Calculated properties

[optB88-vdW//rev-vdW-DF2] reaction Ru(PF3)5(g) + 15/2 H2(g) + 5 NH3(g) → Ru(s) + 5/2 N2(g) + 5 PH3(g) + 15 HF(g) (remark: this method missed its lab check, putting depositions too far uphill): ZPE-uncorrected reaction energy (electronic energies only) = 13.88 eV, Gibbs free energy change at 200 °C for gaseous reactants and products each at 1 bar = 6.18 eV, Gibbs free energy change at 300 °C for gaseous reactants and products each at 1 bar = 4.70 eV, Gibbs free energy change at 400 °C for gaseous reactants and products each at 1 bar = 3.23 eV
[optB88-vdW//rev-vdW-DF2] overall reaction MoF₅(g) + (13/2) SiHCl₃(g) = MoSi₂(s) + (13/4) SiCl₄(g) + (5/4) SiF₄(g) + (13/2) HCl(g) (remark: this method missed its lab check, putting depositions too far uphill): ZPE-uncorrected reaction energy (electronic energies only) = -1.40 eV, Gibbs free energy change at 200 °C for gaseous reactants and products each at 1 bar = -2.98 eV, Gibbs free energy change at 300 °C for gaseous reactants and products each at 1 bar = -3.29 eV, Gibbs free energy change at 400 °C for gaseous reactants and products each at 1 bar = -3.60 eV